Computed values

At the PBEsol+SOC level, the Hf-Co-Pt compound Hf₂Co₂Pt (P4/mbm) shows a net moment of 0.16 μB/atom.

According to r2SCAN+rVV10, CuFeBr₂I₂ (P1) (biaxially strained by +2% in the (010) plane) (remark: doubtful: it relaxed to a cell whose proportions differ from the given one's by over 8%) has a volume of 31.9 Å³/atom.

At the PET-OMat-S (machine-learned potential) level, CaMn₂O₃ (calcium manganese oxide) (Immm) shows an elastic Debye temperature of 550.7 K.

According to r2SCAN, InSc4N5 (I4/m) has an energy of formation of -1.74 eV/atom.